DFT results

With r²SCAN, we obtain for BaSrCaSeO₆ (space group F4̄3m, No. 216) a calculated bandgap energy of 3.24 eV.
With HSE06, we obtain for Nd₂PtO₄ (space group Cmce, No. 64) (remark: 4f levels left out) a calculated bandgap energy of 2.11 eV.
Calculations on Hf4BeN2 (space group Cmcm) with r²SCAN yield a calculated bandgap energy of 0.00 eV.
Calculations on Ag₈Hg₃Ge₄OsTe₈S₈ (space group C2, No. 5) with HSE06 yield a calculated bandgap energy of 0.00 eV.
Calculations on Zr₃SiO₈ (space group I4̄2m, No. 121) with HSE06 yield a calculated bandgap energy of 5.67 eV.
With HSE06, we obtain for Cs₃In₂Cl₉ (space group R3̄c, No. 167) a calculated bandgap energy of 5.03 eV.
With HSE06, we obtain for BaB₂S₃O₁₃ (space group Pnma, No. 62) a calculated bandgap energy of 8.47 eV.
Calculations on zircon-type lutetium orthovanadate (start: r²SCAN) with GW (G₀W₀@r2SCAN) yield a calculated bandgap energy of 5.12 eV. Experimentally, it has a band gap of 3.8 eV (single crystal).